First-principles data

Ti6GaSb (space group Amm2); r2SCAN; G-modulus 53 GPa; Young's modulus E 139 GPa
CuHg$_{2}$AlTe$_{4}$ (space group Pmn2$_{1}$, No. 31), neutral mercury-site vacancy; r2SCAN+rVV10; M$_{tot}$(with vacancy) − M$_{tot}$(pristine) 0.00 μ_B
CuGa$_{8}$(BF$_{4}$)$_{7}$F$_{4}$ (space group P1, No. 1); r2SCAN; G-modulus 4 GPa; Young's modulus E 10 GPa
Sc$_{3}$GaO$_{6}$ (space group R-3, No. 148); HSE06; calculated band gap 6.29 eV
Rb$_{2}$Pb$_{2}$Se$_{3}$ (space group C2/c, No. 15), lead-site sodium; the study of a defect (r2SCAN+rVV10, against HSE06's band edges); defect formation energy at mid-gap under the most favorable growth conditions -0.46 eV
Mn$_{2}$CrO$_{4}$ (space group C2/c, No. 15); r2SCAN; direction-averaged CLTE at 300 K (full QHA with r2SCAN) 5.0 ×10⁻⁶ K⁻¹; percentage of the positive CTE contribution offset by negative-Grüneisen modes at 300 K (r2SCAN) 9 %
PaTc2Ga (space group Fm-3m); r2SCAN; density 12.14 g/cc; energy above the lowest-energy combination of other phases 102 meV per atom; cohesive energy 5.71 eV atom⁻¹; density of states at the Fermi energy 1.20 per eV per atom
HfTiN (space group P4/nmm, No. 129); r2SCAN; G-modulus 110 GPa; Young's modulus E 278 GPa
MgInGaTe$_{4}$ (space group I-4, No. 82); r2SCAN+rVV10; K$_{0}$ 30 GPa
NiZnGa$_{4}$ (space group I4/mcm, No. 140), (110)-oriented surface; r2SCAN (remark: on the second side of (110), N next to Ga, H to Ni); ΔE‡_diss(NH$_{3}$*, r²SCAN) 1.24 eV; activation barrier E$_{a}$ for dissociative adsorption of NH$_{3}$(g) calculated with the r2SCAN functional 0.69 eV; r²SCAN co-adsorption energy of adjacent NH$_{3}$ fragments 0.07 eV; r2SCAN transition-state energy for NH$_{3}$ dissociation 0.693 eV
PbCd$_{2}$O$_{4}$ (space group Pbam, No. 55); r2SCAN; volume per atom 13.4 Å^3/atom
La$_{2}$O$_{2}$(SO$_{4}$) (space group C2/c, No. 15); HSE06; calculated lowest direct bandgap 7.01 eV; calculated band gap in the presence of spin-orbit coupling 6.88 eV; density 5.44 g/cc; energy above the lowest-energy combination of other phases -100 meV per atom [observed: band gap = 5.3 eV (monoclinic), density = 5.58 g/cm³ (X-ray density)]
ordered CuIn$_{0.0625}$Al$_{0.9375}$Se$_{1.5}$S$_{0.5}$ (space group P1, No. 1); HSEsol; calculated band gap 2.32 eV
Cd4OS3 (space group Pmn21), Si on S's site; the study of a defect (r2SCAN, against HSE06's band edges); defect formation energy at mid-gap under the most favorable growth conditions 3.77 eV
ordered AgInSe$_{1.5}$S$_{0.5}$ (space group C2, No. 5), neutral sulfur-site vacancy; HSE06+D3; M$_{tot}$(with vacancy) − M$_{tot}$(pristine) 0.00 μ_B
Sm$_{3}$SbO$_{3}$ (space group C2/m, No. 12); r2SCAN; formation energy -3.05 eV atom⁻¹
Cs$_{2}$ZnSnTe$_{4}$ (space group I-42m, No. 121); HSE06; calculated lowest direct bandgap 2.11 eV; calculated band gap in the presence of spin-orbit coupling 1.34 eV
ordered In$_{0.5}$Al$_{0.5}$P (space group P-4m2, No. 115); r2SCAN; density 3.68 g/cc; energy above the lowest-energy combination of other phases 14 meV per atom; cohesive energy 3.74 eV atom⁻¹
Mg$_{3}$HfCu$_{8}$ (space group P3m1, No. 156); r2SCAN; magnetic moment 0.00 μB per atom
Zn2GeTe4 (space group I-42m); the study of doping limits (r2SCAN+rVV10, against HSE06's band edges); n-type Fermi-level limit below E$_{C}$ 0.08 eV; p-type pinning level E$_{pin}$ − E$_{VBM}$ 0.10 eV
SrSiTeO6 (space group P312); HSE06; calculated lowest direct bandgap 5.69 eV; calculated band gap in the presence of spin-orbit coupling 5.50 eV
ordered Sr$_{1.875}$Ca$_{0.125}$CoNbO$_{6}$ (space group Cm, No. 8); r2SCAN+U; density 5.92 g/cc; energy above the lowest-energy combination of other phases 6 meV per atom
ordered Hf$_{0.875}$Zr$_{0.125}$O$_{2}$ (space group I-4m2, No. 119), interstitial hydrogen atom; derived from HSE06, and from the study of a defect (r2SCAN, against HSE06's band edges); defect formation energy of hydrogen in the +1 charge state at the hydrogen donor transition level 2.19 eV
MgPd$_{2}$Au (space group I4/mmm, No. 139), (116)-oriented surface; r2SCAN; workfunction 4.49 eV
Ag$_{2}$CdGeTeS$_{3}$ (space group Cm, No. 8), (010)-oriented surface; r2SCAN+rVV10; adsorption energy of undissociated H$_{2}$S with the run's XC functional -0.88 eV
ScNi2Ga (space group Fm-3m); r2SCAN+rVV10; K$_{0}$ 151 GPa
zircon-type ZrSiO$_{4}$; HSE06's gap, shifted by Allen-Heine-Cardona theory (r2SCAN) and a learned potential's expansion (of a structure that only it relaxed); renormalized bandgap at 300 K with phonons from r²SCAN 5.70 eV
Ba$_{2}$Hf$_{3}$O$_{8}$ (space group C2/m, No. 12); r2SCAN; G-modulus 42 GPa; Young's modulus E 113 GPa
ZrRh3Ge2 (space group P63/mmc), (0001) surface; r2SCAN; surface energy γ 1.69 J m⁻²
AgHg$_{2}$GaSe$_{4}$ (space group I-42m, No. 121); HSE06+D3; formation energy -0.40 eV atom⁻¹
Sr$_{2}$La$_{2}$O$_{5}$ (space group R-3m, No. 166), (10-17)-oriented surface; r2SCAN (remark: with the H2O split); ΔE$_{ads}$ of H$_{2}$O -1.58 eV
In27SbP26 (space group F-43m); r2SCAN+rVV10; formation energy -0.34 eV atom⁻¹